Task: estimate the r²SCAN result for MnCuKSe3 in P21/m, no. 11.
Answer: computed band gap 0.00 eV

Task: estimate the r²SCAN+rVV10 result for a (120)-oriented surface of ordered Cd0.2Zn0.8Te in I-4, no. 82.
Answer: ionization potential 5.42 eV

Q: What does PBEsol, with HSE06's band energies give for ErCsS2 in R-3m, no. 166?
A: The weighted hole mobility, the mobility times the density-of-states mass to the power 3/2 is 36 cm²/(V s) and the hole mobility in the basal plane, where the crystal is tetragonal, trigonal or hexagonal is 21 cm²/(V s).

Q: What does r²SCAN give for LuAuS2 in P63/mmc?
A: The net moment is 0.00 μB per atom.